Compound & Space group & System & Method & Remark & Result \\
\hline
La₃Pt₂ & R3̄, rhombohedral & cell and coordinates from the r²SCAN meta-GGA & hybrid DFT (HSE06) & - & ρλ along the a axis at constant λ 29.6 ×10⁻¹⁶ Ω m²; product of bulk resistivity and electron mean free path for current along c, with constant mean free path 27.5 ×10⁻¹⁶ Ω m²; constant-mean-free-path ρλ (harmonic mean over the three principal axes) 28.8 ×10⁻¹⁶ Ω m² \\
CoSi₂ (cobalt disilicide) & - & open [112̄] step on the (111) surface, C1 (fluorite), unreconstructed, vicinal plane: (375), terrace: 9.4 Å wide with a complete Si-Co-Si top layer, step: one layer high, edge: most stable in PBEsol at the centre of the chemical potential window, lowest coordination number: 5 (Si), excess over bulk and terraces: 1 Si per period, site: Si with coordination number 5 within 2.76 Å & DFT (PBEsol) & - & displacement Δz from the ideal bulk site along the outward normal of the vicinal surface -0.20 Å; average bond length change relative to bulk -3.4 % \\
fragmentation of gaseous GeF(NH₂) into GeF and NH₂⁻ upon electron capture & - & - & ωB97M-V//ωB97X-D3(BJ) & not checked against measurements & thermochemical threshold at 0 K 3.19 eV \\
amorphous AlN & - & reaction Al-N + H2O → Al-OH + H-N of one molecule with one Al-N bond, at one 1.86 Å bond picked for a low product, with the attacked Al bonded to 4 N, and the leaving N to 4 Al at angles of 94°, 101° and 139° to the bond & r²SCAN+rVV10 & a learned potential made the glass; other bonds change too; the molecule falls apart with no barrier; the attacked bond doesn't fully break & ΔE_ZPE for the reaction (starting from the free gas and the empty glass) 0.16 eV \\
RuAl(110) (clean surface) & - & Si atom (bonded to 2 C and 2 Cl) of intact adsorbed SiMe2Cl2, θ = 1.00 nm⁻² & RPBE ΔSCF on r²SCAN+rVV10 geometries & its lab check passed, but had no case like this; at best metastable, as a reacted form is lower & Fermi-referenced Si 2p3/2 XPS binding energy calibrated to a single measured peak 102.22 eV \\
alpha-aluminum(III) oxide & R3̄c, rhombohedral & Hᵢ-Si_Al associate, charge +1, spin 1/2, about C1 symmetry, nucleus: H with 2 Al at 1.91 to 1.96 Å and 6 O at 2.01 to 2.06 Å, part of the defect and with the most spin & DD-PBE0 on HSE06 geometries & this charge is never the stable one & isotropic component of the ¹H hyperfine tensor 1436 MHz; T(¹H) (A∥ = A_iso + 2T) 8.24 MHz; Voronoi atomic spin population ρ 0.670 electrons \\
amorphous In-Ga-Zn oxide (In:Ga:Zn = 4:1:1) & - & In atom (bonded to 6 O; 2.95 Å from the defect) at interstitial H (charge -1; as H on metal; nearest metals In at 1.9 Å, In at 2.1 Å, In at 2.9 Å, In at 3.0 Å and Zn at 3.4 Å) & DFT (r2SCAN) & such values missed their lab check, which had only other elements; a learned potential made the glass; usually not the lowest form at this charge & ¹¹⁵In NMR quadrupolar coupling parameter C_Q -145 MHz; quadrupolar asymmetry 0.86 \\
gas-phase reaction Ru(iPr-fmd)2 → Ru(iPr-fmd) + iPr-fmd & - & iPr-fmd: N,N'-diisopropylformamidinato & a collision-limit estimate on ωB97M-V//PBE0-D3(BJ) & not checked against measurements; a ground state's spin is unsure & upper-limit estimate of log10(k_∞ / s⁻¹) at T = 200 °C -24.8; upper-limit estimate of log10(k_∞ / s⁻¹) at T = 300 °C -16.6; upper-limit estimate of log10(k_∞ / s⁻¹) at T = 400 °C -10.9 \\
diamond-structure Si (Fd-3m) in which As replaces 1.85% of the atoms (N_As = 9.2×10²⁰ cm⁻³) & - & periodic dopants in the neutral charge state, lattice vectors of the r2SCAN-relaxed undoped host, spin-orbit effects omitted & HSE06 on r²SCAN geometries & not checked against measurements & free-electron count per dopant 1; calculated forbidden energy gap of the dopant-free host 1.149 eV \\
ZrO₂ (polar orthorhombic, No. 29) doped with Gd and Nb on 6.25% and 6.25% of the cation sites respectively & - & stress-free boundary conditions, one quasirandom Zr₂₈Gd₂Nb₂O₆₄ simulation cell, whole-cell polarization switching that swaps polar and spacer layers & DFT (PBEsol) & the same calculation in r2SCAN+rVV10 missed its lab check; real films switch at far lower fields & forward-switching intrinsic E_c, from the steepest gradient of the energy–polarization path 8.5 MV/cm; intrinsic coercive field from the maximum slope of the switching path, backward 9.2 MV/cm \\
ZnTe (zinc telluride) & F4̄3m, cubic & Mn substituting for Zn at the (111) coherent twin boundary, rotation twin, q = 0 & DFT (r2SCAN) & - & magnetic moment of the manganese atom on the lattice site closest to the fault 4.52 Bohr magnetons; magnetic moment of Mn far from the fault 4.51 Bohr magnetons \\
amorphous TiO2 with 4.1 OH per nm² & - & reaction Ru(tmm)(CO)3 → Ru(tmm)(CO)2* + CO (Ru(tmm)(CO)3 = tricarbonyl(trimethylenemethane)ruthenium), 1.46 nm² cell & HSE06-D3(BJ)//r²SCAN+rVV10 & not checked against measurements; one patch of a glass that a learned potential made & ΔE, separated reactants → adsorbed products 0.32 eV; energy of the separated products relative to the separated reactants 0.64 eV; annealed-surface reaction energy, separated reactants to separated products 0.58 eV; ΔE_des (gaseous product) 0.31 eV \\